Within DFT-r2SCAN, Lu-substituted β-Ga$_2$O$_3$ (C2/m, Lu on Ga sites, Lu/(Lu+Ga) = 8.33 at.%, 3.2×10²¹ cm⁻³) (periodic array of neutral dopants, site beside 6 O, at the undoped r2SCAN lattice, no spin-orbit coupling) (remark: not checked against measurements) is found to have a shift of the valence band edge on doping (aligned at the host's cores) of -0.054 eV, a spectral weight kept by the valence band edge of 94 %, a share of the valence band edge on Lu of 0.4 %, a shift of the conduction band edge on doping (aligned at the host's cores) of 0.250 eV, a spectral weight kept by the conduction band edge of 93 % and a share of the conduction band edge on Lu of 2.4 %.
InGaZnO4 (R3m) with Si on 6.25% of the Ga sites (7.7×10²⁰ cm⁻³) (crystal with Ga and Zn in separate layers, periodic array of neutral dopants, at the undoped r2SCAN lattice, no spin-orbit coupling) was studied in TASK on r2SCAN geometries (remark: not checked against measurements), where its shift of the valence band edge on doping (aligned at the host's cores) equals -0.042 eV, its spectral weight kept by the valence band edge equals 96 %, its share of the valence band edge on Si equals 0.0 %, its shift of the conduction band edge on doping (aligned at the host's cores) equals -0.065 eV, its spectral weight kept by the conduction band edge equals 100 % and its share of the conduction band edge on Si equals 0.7 %.
β-Ga2O3 (C2/m) with Ta on 1.67% of the Ga sites (6.3×10²⁰ cm⁻³) (periodic array of neutral dopants, site beside 6 O, at the undoped r2SCAN lattice, no spin-orbit coupling) was studied in DFT-r2SCAN (remark: not checked against measurements), where its shift of the valence band edge on doping (aligned at the host's cores) equals -0.031 eV, its spectral weight kept by the valence band edge equals 97 %, its share of the valence band edge on Ta equals 0.0 %, its spin splitting of the valence band edge (minority minus majority) equals 0.002 eV, its shift of the conduction band edge on doping (aligned at the host's cores) equals 0.000 eV and its spectral weight kept by the conduction band edge equals 94 %.
R3m InGaZnO$_4$ with 25% of the Ga atoms replaced by Ge (3.1×10²¹ cm⁻³) (crystal with Ga and Zn in separate layers, periodic array of neutral dopants, at the undoped r2SCAN lattice, no spin-orbit coupling) was studied in TASK on r2SCAN geometries (remark: not checked against measurements), where its shift of the valence band edge on doping (aligned at the host's cores) equals -0.136 eV, its spectral weight kept by the valence band edge equals 99 %, its share of the valence band edge on Ge equals 0.1 %, its shift of the conduction band edge on doping (aligned at the host's cores) equals -0.413 eV, its spectral weight kept by the conduction band edge equals 96 % and its share of the conduction band edge on Ge equals 9.5 %.
Within LAK on r2SCAN geometries, Sb-substituted R3m InGaZnO$_4$ (In-site fraction 6.25%, dopant density 7.7×10²⁰ cm⁻³) (crystal with Ga and Zn in separate layers, periodic array of neutral dopants, at the undoped r2SCAN lattice, no spin-orbit coupling) (remark: not checked against measurements) is found to have a shift of the valence band edge on doping (aligned at the host's cores) of -0.006 eV, a spectral weight kept by the valence band edge of 99 % and a share of the valence band edge on Sb of 0.0 %.
bulk Ge (Fd-3m) containing B_Ge defects at a site fraction of 0.781% (3.4×10²⁰ cm⁻³) (periodic array of neutral dopants, at the undoped r2SCAN lattice, no spin-orbit coupling, conduction band edge taken at L) was studied in DFT-r2SCAN (remark: not checked against measurements), where its shift of the valence band edge on doping (aligned at the host's cores) equals 0.026 eV, its spectral weight kept by the valence band edge equals 99 %, its share of the valence band edge on B equals 0.7 %, its shift of the conduction band edge on doping (aligned at the host's cores) equals 0.011 eV, its spectral weight kept by the conduction band edge equals 99 % and its share of the conduction band edge on B equals 0.4 %.
Within HSE06 on r2SCAN geometries, GaAs (space group F-43m) doped with 6.9×10²⁰ cm⁻³ Si occupying 3.12% of the Ga sublattice (periodic array of neutral dopants, at the undoped r2SCAN lattice, no spin-orbit coupling) (remark: not checked against measurements) is found to have a shift of the valence band edge on doping (aligned at the host's cores) of -0.059 eV, a spectral weight kept by the valence band edge of 99 %, a share of the valence band edge on Si of 0.4 %, a shift of the conduction band edge on doping (aligned at the host's cores) of -0.136 eV, a spectral weight kept by the conduction band edge of 88 % and a share of the conduction band edge on Si of 4.4 %.
GaAs (F-43m) with O on 3.7% of the As sites (8.1×10²⁰ cm⁻³) (periodic array of neutral dopants, at the undoped r2SCAN lattice, no spin-orbit coupling) was studied in TASK on r2SCAN geometries (remark: not checked against measurements), where its shift of the valence band edge on doping (aligned at the host's cores) equals -0.072 eV, its spectral weight kept by the valence band edge equals 92 % and its share of the valence band edge on O equals 0.9 %.
InGaZnO4 (R3m) with Mg on 6.25% of the Zn sites (7.7×10²⁰ cm⁻³) (crystal with Ga and Zn in separate layers, periodic array of neutral dopants, at the undoped r2SCAN lattice, no spin-orbit coupling) was studied in DFT-r2SCAN (remark: not checked against measurements), where its shift of the valence band edge on doping (aligned at the host's cores) equals -0.035 eV, its spectral weight kept by the valence band edge equals 95 %, its share of the valence band edge on Mg equals 0.1 %, its shift of the conduction band edge on doping (aligned at the host's cores) equals 0.021 eV, its spectral weight kept by the conduction band edge equals 100 % and its share of the conduction band edge on Mg equals 0.2 %.
In$_2$O$_3$ (Ia-3) doped with fluorine to 9.5×10²⁰ cm⁻³ (2.08% of the oxygen sites) (periodic array of neutral dopants, at the undoped r2SCAN lattice, no spin-orbit coupling) was studied in HSE06 on r2SCAN geometries (remark: not checked against measurements), where its shift of the valence band edge on doping (aligned at the host's cores) equals -0.028 eV, its spectral weight kept by the valence band edge equals 97 %, its share of the valence band edge on F equals 0.0 %, its shift of the conduction band edge on doping (aligned at the host's cores) equals -0.164 eV, its spectral weight kept by the conduction band edge equals 99 % and its share of the conduction band edge on F equals 0.4 %.
GaN (P63mc) with Si on 6.25% of the Ga sites (2.7×10²¹ cm⁻³) (periodic array of neutral dopants, at the undoped r2SCAN lattice, no spin-orbit coupling) was studied in HSE06 on r2SCAN geometries (remark: not checked against measurements), where its shift of the valence band edge on doping (aligned at the host's cores) equals -0.085 eV, its spectral weight kept by the valence band edge equals 85 %, its share of the valence band edge on Si equals 0.3 %, its shift of the conduction band edge on doping (aligned at the host's cores) equals -0.359 eV, its spectral weight kept by the conduction band edge equals 97 % and its share of the conduction band edge on Si equals 3.0 %.